Computed values

Formula; Space group; System; Method; Remark; Result
rhombohedral Al1 As4 Ga4 P1; R3m, No. 160; -; PET-OMat-S+D3(BJ) (machine-learned potential); -; bulk elastic modulus 70 GPa
rhombohedral Br2 H1 K1; R-3m, No. 166; -; PET-OMat-S (machine-learned potential); -; heat of formation -1.13 eV/atom
hexagonal tantalum diboride; -; under uniaxial strain of -3% in the [11-20] direction; PET-MAD-S 1.6 (machine-learned potential); -; "energy relative to the unstrained structure 11.73 meV per atom; tension-positive uniaxial stress -13.77 GPa"
tetragonal In4 P5 Y1; I-4m2, No. 119; -; PBEsol; -; second-order elastic constant C44 -0.90 GPa
tetragonal Fe2 Pd1 Pt1; P4/mmm, No. 123; (001) biaxial strain, ε = +2.4%; PBEsol; -; net spin moment 1.67 Bohr magnetons per atom
monoclinic Al1 Ga1 S2 Se1; Cm, No. 8; (100) biaxial strain, ε = +1%; HSE12; without LO-TO splitting; highest Γ-point phonon frequency 503 cm^-1
cubic Cr3 N4 Ti1; Pm-3m, No. 221; -; MACE-MPA-0 (machine-learned potential); not the ground state; bulk elastic modulus 215 GPa
TaNbCSn; P-3m1; -; OFR2; -; average DOS within approximately ±0.2 eV of the Fermi level 0.417 states/eV per atom
Ta8CuRuRh2; I4/mmm; -; r²SCAN; -; frequency of the lowest Γ-point optical mode (negative values denote imaginary frequencies) 25.68 cm^-1
Li3LaAs2; P-3m1; -; SevenNet-l3i5 (machine-learned potential); -; frequency of the lowest Γ-point optical mode (negative values denote imaginary frequencies) 92.70 cm^-1
orthorhombic nickel carbodiimide; Cmcm, No. 63; -; PBEsol; -; heat of formation 0.22 eV/atom
monoclinic Pb1 Sr2 Te4 Zn1; P2/m, No. 10; -; HSE06; -; calculated lowest direct band-gap energy E_dir 1.425 eV
monoclinic Bi1 Li2 O4 Sb1; P2/m, No. 10; -; PBEsol; without LO-TO splitting; highest Γ-point phonon frequency 433 cm^-1
trigonal S5 Te3 V3 Zr1; P3m1, No. 156; -; rVV10; -; "average DOS within approximately ±0.4 eV of the Fermi level 0.742 states/eV per atom; spin polarisation near the Fermi level 62.38 %; maximum local spin moment 1.239 Bohr magnetons"
rhombohedral Na1 Pr1 Se2; R-3m, No. 166; -; PBEsol; -; atomic volume 26.4 A^3/atom
rhombohedral Li1 O6 Sc2 Ta1; R3, No. 146; (0001) biaxial strain, ε = +1.5%; PBEsol; -; atomic volume 11.6 A^3/atom